Calculated properties

formula, case, theory, remark, shift in the slab cell's dipole moment caused by adsorption (positive end towards vacuum counted as positive) [e Å], work-function shift on adsorption [eV], ZPE correction to E_ads [eV], "ΔS_ads (harmonic, 250 °C, 1 bar) [J/(mol K)]"
bare C54 TiSi₂(001) surface, "H2 adsorbed on a full inhibitor layer of trimethoxy(propyl)silane (bound by Si(nPr)(OMe)3 → SiC5H13O2* + CH3O*; 1.3 per nm²), 1.57 nm² supercell", r²SCAN+rVV10, the slab has a lower form, -0.08, 0.09, 0.12, -111